- B2CNi2Sc(100) surface (I4/mmm), 6.7 Å thick layer: GGA-PBEsol surface energy per unit area 2.57 J/m^2
- Cr2MnO8Te (Cmmm), neutral antisite Te on the Cr sublattice, 24 atoms/cell: HISS (remark: not the ground state) net spin magnetic moment per cell 12 μB, maximum atom-resolved spin moment 2.513 μB